Simulation summary

## Nb2TiTa2C5 (space group R3m), at 2 GPa
r²SCAN results
a: 3.142 angstrom
cell parameter along the c axis: 38.39 angstrom
mass density: 9.950 g/cm³
nearest-neighbor distance averaged over all atoms: 2.211 angstrom
minimum first-shell distance around C: 2.183 angstrom
maximum first-shell bond length around carbon: 2.245 angstrom

## B5AlN4P2 (space group R3, #146), biaxial ε∥ = +0.5%, (0001) plane
HSE results
a: 4.958 angstrom
cell parameter along the c axis: 15.07 angstrom
mass density: 3.091 g/cm³
nearest-neighbor distance averaged over all atoms: 1.627 angstrom
minimum first-shell distance around B: 1.476 angstrom
maximum first-shell bond length around boron: 1.694 angstrom